| compound | space group | case | theory | remark | result |
|---|---|---|---|---|---|
| Nb₆CS₇ | P1, #1 | near configuration | HSE06 | - | calculated gap between filled and empty levels 0.000 eV |
| CuGa₅ | I4/mcm, #140 | neutral V_Ga center (10-fold site), Cu-rich limit, 24-atom supercell | LAK | doubtful: it includes the strain energy of another functional's geometry | formation energy -0.38 eV |
| Ni₃Fe | P6₃/mmc, #194 | (0001) face, 8.0 Å thin film | LDA (VWN) | - | density of states within about 0.2 eV of the Fermi level 0.983 states/eV per atom; spin polarisation near the Fermi level -65.24 %; largest spin moment on one atom 2.868 μB |
| YNb3Fe8 | P3m1 | neutral Nb vacancy (next to 12 Fe and 4 Nb), 36-atom cell | r2SCAN | - | mean outward shift of the defect site's first shell of neighbours -0.047 Å; largest shift of a host atom 0.320 Å |
| VMo₇ | P4/mmm, #123 | Ta_V center, 1 in every 4 substituted | HISS | - | density of states within about 0.4 eV of the Fermi level 0.370 states/eV per atom |
| Co₂Ni₈Zn | C2/m, #12 | (100) face, 18.2 Å thin film | HISS | doubtful: the cells may be in different spin or electronic states, so their differences needn't come from the stated change | work function 4.19 eV |
| CsCrTe₂ | R-3m, #166 | - | SevenNet-0 (machine-learned potential) | - | shear modulus (Hill average) 10.78 GPa; Young's modulus (Hill average) 28.39 GPa; elastic constant C11 45.85 GPa; elastic constant C12 16.85 GPa; elastic constant C13 17.22 GPa; elastic constant C33 39.12 GPa |
| B₃N₂P | C222, #21 | neutral V_N center (site 3 of 3), pure-element reservoirs, 24-atom supercell | SCAN+rVV10 | doubtful: it includes the strain energy of another functional's geometry | formation energy 4.74 eV |
| ZrTi₂Pt₉ | P-3m1, #164 | - | TPSS | doubtful: it includes the strain energy of another functional's geometry | formation energy -0.91 eV per atom |
| sodium monouranate | Pbam, #55 | (100) face, 8.5 Å thin film | HISS+SOC | - | ionization potential 7.24 eV |
| orthorhombic iron tetraboride | - | Ni_Fe center, 1 in every 8 substituted | r2SCAN+rVV10 | - | substitution energy 1.11 eV |
| Y₃Pt₂Au₃ | P31m, #157 | Zr_Y center, 1 in every 9 substituted | PBEsol | - | lattice constant a 7.252 Å; lattice constant c 3.600 Å; mean distance from the doped site to its 10 nearest neighbours 2.932 Å; change in volume per atom -1.377 % |
| La₂ScPt₄Al₃ | C222, #21 | - | r2SCAN | - | density of states within about 0.4 eV of the Fermi level 0.697 states/eV per atom |
| BaZn₂O₃ | Immm, #71 | - | HSE06 | - | lattice constant a 3.519 Å; lattice constant b 4.328 Å; lattice constant c 10.54 Å; density 6.543 g/cm³; mean distance to the nearest neighbour 2.141 Å; mean distance from Ba to its 8 nearest neighbours 2.817 Å |
| RbK₃Au₂P₂ | Pm, #6 | neutral Rb_Au center, pure-element reservoirs, 32-atom supercell | r2SCAN+D3(BJ) | - | formation energy 2.08 eV |
| ScHf₅N₆ | C2/m, #12 | - | SCAN+rVV10 | - | density of states within about 0.4 eV of the Fermi level 0.287 states/eV per atom |
| Au₃Ag₂In | Pmmn, #59 | (100) face, 7.2 Å thin film | HSE06 | doubtful | density of states within about 0.2 eV of the Fermi level 0.262 states/eV per atom |
| VTaC₂ | P4mm, #99 | neutral Ta_V center (site 3 of 3), pure-element reservoirs, 48-atom supercell | HSE06 | doubtful: it includes the strain energy of another functional's geometry | formation energy -0.60 eV |
| MoNiAu2 | P4mm | (110) surface, 7.8 Å film | r2SCAN | - | surface energy 1.65 J/m² |
| Ir6Zn5Ge | Cmmm | (010) surface, 12.7 Å film | r2SCAN+SOC | - | calculated band gap 0.00 eV |
| PtAuAgZn | P4mm, #99 | (110) face, 6.1 Å thin film | PBEsol | - | density of states within about 0.2 eV of the Fermi level 0.441 states/eV per atom |
| Zr4Nb2Fe3Zn3 | C2/m | - | vdW-DF-C09 | - | net magnetic moment 0.20 μB per atom |
| GaAl₆P₆Sb | Cm, #8 | - | HSE03 | - | calculated widest gap near the Fermi level 0.265 eV; calculated gap between filled and empty levels 0.265 eV |
| RbO₄Br | Pnma, #62 | neutral Hᵢ center, pure-element reservoirs, 48-atom supercell | vdW-DF-C09 | doubtful: it includes the strain energy of another functional's geometry | formation energy -1.15 eV |
| BaSr₅O₆ | C2/m, #12 | - | HSE06 | - | formation energy -2.75 eV per atom |
| TiMo₂TaSe₈ | Pmm2, #25 | Bi_Mo center (site 2 of 2), 1 in every 8 substituted | r2SCAN+rVV10 | - | density of states within about 0.4 eV of the Fermi level 0.448 states/eV per atom |
| In₂Au₂Sn | P2₁/m, #11 | - | BEEF-vdW | - | density of states within about 0.2 eV of the Fermi level 0.337 states/eV per atom |
| nine-layer rhombohedral barium ruthenate | - | Nb_Ru center (site 1 of 2), 1 in every 6 substituted | HSE06 | - | density of states within about 0.4 eV of the Fermi level 0.310 states/eV per atom |
| WTaMoRu₅ | Cm, #8 | - | r2SCAN | - | bulk modulus 294 GPa |
| Heusler TiFe₂Sn | - | - | B1WC | - | calculated band gap 1.35 eV |
| Au₄Li₂Pd | Immm, #71 | - | PBEsol | - | formation energy -0.35 eV per atom |
| perovskite YGaO₃ | Pnma, #62 | (100) face, 5.5 Å thin film | HISS | - | calculated smallest direct gap 4.973 eV |